Simulation summary

- tetragonal In5 Sc4 Ti1 [P4/mmm, tetragonal]: PBEsol (remark: doubtful: two programs disagree under PBEsol) DOS within ~0.2 eV of EF 0.741 states/eV per atom
- rhombohedral lanthanum gallate, P substitutional on O, 16.7% P-doped: r2SCAN cell length c 13.47 angstrom, mean dopant-site bond length (CN = 2) 2.501 angstrom, relative variation of the volume per atom 26.01 %
- trigonal Ge4 Ir1 [P3_121, trigonal], Zn substitutional on Ge (site 2 of 3), 1-in-24 replacement: HSE06 ΔE_sub 0.61 eV
- Sc2VC2 [C2/c], (010) surface, 14.5 Å film: PBEsol specific surface energy 2.22 J/m2
- tetragonal Hf1 N2 Sc1 (110) surface [P4/mmm, tetragonal], 11.2 Å thick layer: OFR2 work function Φ 1.98 eV
- tetragonal In3 O4 [I4_1/amd, tetragonal], Zn substitutional on In (4-fold site), 1-in-12 replacement: PBEsol DOS within ~0.4 eV of EF 0.130 states/eV per atom
- rhombohedral Ca3 Ga1 Ir2 [R-3c, rhombohedral], neutral native Ir interstitial, supercell of 24 atoms: r2SCAN DOS within ~0.4 eV of EF 0.461 states/eV per atom
- monoclinic Al1 N3 Si1 Sr1 [P2_1, monoclinic], neutral Si vacancy defect, supercell of 48 atoms: r2SCAN net spin magnetisation per cell 4 Bohr magnetons, maximum atom-resolved spin moment 0.673 Bohr magnetons
- hexagonal Ga3 Rh1 Sn2 Y3 [P-62m, hexagonal]: N12 DOS within ~0.2 eV of EF 0.350 states/eV per atom
- tetragonal Ag3 Hf2 Pd1 [P4mm, tetragonal], neutral Ag vacancy defect (next to 4 Ag, 5 Hf and 1 Pd), 24-atom supercell, elemental reference states: HSE06 (remark: doubtful: it includes the strain energy of another functional's geometry) energy of formation 1.45 eV
- monoclinic bismuth phosphide [P2/m, monoclinic], neutral Bi vacancy defect, supercell of 32 atoms: HSEsol DOS within ~0.4 eV of EF 0.233 states/eV per atom
- hexagonal As1 Cr1 Rh1 (10-10) surface [P-62m, hexagonal], 11.1 Å thick layer: PBEsol (remark: not the ground state) work function Φ 4.46 eV
- rhombohedral La5 S8 Y3 [R-3m, rhombohedral]: LDA (remark: doubtful: it includes the strain energy of another functional's geometry) heat of formation -2.29 eV/atom
- tetragonal As1 Mn1 Pd5 [P4/mmm, tetragonal], neutral Pd vacancy defect (11-fold site), supercell of 28 atoms: HSE06 DOS within ~0.4 eV of EF 0.248 states/eV per atom, spin polarization near EF 17.10 %, net spin magnetisation per cell 18.99 Bohr magnetons, maximum atom-resolved spin moment 4.536 Bohr magnetons
- Lu5Ge3O [P63/mcm], neutral Ge vacancy, 36-atom cell, from the pure elements: HSE06 (remark: doubtful: it includes the strain energy of another functional's geometry) energy of formation 3.79 eV
- monoclinic Cd2 Mg1 S3 [Cm, monoclinic], neutral Cd vacancy defect (site 4 of 4), supercell of 36 atoms: r2SCAN mean outward relaxation of the nearest neighbours around the defect -0.022 angstrom, displacement d_max of the most displaced host atom 0.168 angstrom
- tetragonal Co1 Fe3 Ni1 (110) surface [P4mm, tetragonal], 6.9 Å thick layer: r2SCAN DOS within ~0.2 eV of EF 0.880 states/eV per atom, spin polarization near EF -65.58 %, maximum atom-resolved spin moment 3.132 Bohr magnetons
- trigonal Ca2 Pt6 Si3 [P31m, trigonal], neutral Si antisite on the Pt site (10-fold site), 33-atom supercell, elemental reference states: r2SCAN energy of formation 0.72 eV
- cubic Co1 Hf1 Mn1 Nb1 (110) surface [F-43m, cubic], 8.7 Å thick layer: HSE06 DOS within ~0.2 eV of EF 0.395 states/eV per atom, spin polarization near EF 2.03 %, maximum atom-resolved spin moment 4.112 Bohr magnetons
- hexagonal Co1 Mn3 (0001) surface [P6_3/mmc, hexagonal], 3.9 Å thick layer: LDA computed band gap Eg 0.00 eV
- monoclinic Se2 Sr1 [C2/c, monoclinic], Br substitutional on Se, 1-in-16 replacement: r2SCAN lattice constant a 9.705 angstrom, lattice constant b 4.747 angstrom, cell length c 8.969 angstrom, ⟨dNN⟩ at the dopant site 3.066 angstrom, relative variation of the volume per atom 0.348 %
- rhombohedral Ga1 Ni1 Ru2 Sc4 [R-3m, rhombohedral], Y substitutional on Sc (next to 3 Ga, 1 Ni, 4 Ru and 6 Sc), 1-in-16 replacement: SOGGA11 (remark: doubtful: it includes the strain energy of another functional's geometry) ΔE_sub 0.51 eV
- yttrium orthoaluminate, (010)-oriented film, about 11 Å thick, orientation given in the ordered crystal's axes, with selenium in place of the outermost oxygen: HSE06 computed band gap Eg 1.76 eV
- L12 FePd3 [Pm-3m], Al substituting for Fe, 25% Al: mBEEF DOS within ~0.4 eV of EF 0.678 states/eV per atom, spin polarization near EF -32.17 %, net spin magnetisation per cell 13.68 Bohr magnetons, maximum atom-resolved spin moment 3.504 Bohr magnetons